DFT results

At the HISS level, a (110)-oriented tetragonal RuIr3 surface (space group P4/mmm, No. 123) (film thickness 5.7 Å) shows a calculated E_gap of 0.00 eV.

According to HISS, orthorhombic Mg4NiRhCo2Sb4 (space group I222, No. 23) has a calculated E_gap of 0.00 eV.